{"compound": "enargite-type copper thiophosphate", "system": "-1.5% equibiaxial strain in (010), other strain components zero", "expt.": "unstrained Cu3PS4 (Pmn21): highest zone-centre phonon = 539 cm⁻¹ (298 K, A' mode, IR and Raman)", "method": "r2SCAN", "remark": "without LO-TO splitting", "highest-frequency Γ mode without LO–TO splitting [1/cm]": 516}